{"compound": "Zr3TaS8", "space_group": "R-3m", "method": "the RPA on a reaction (on r²SCAN's orbitals, with some energies from r²SCAN+rVV10)", "remark": "from its rivals", "average discharge voltage to a 0.05 V cutoff vs. Li metal (RPA) [V]": 1.14}
{"compound": "Mg3B2N4", "space_group": "P42/nnm", "method": "r²SCAN", "cell volume per atom [Å3/atom]": 14.8}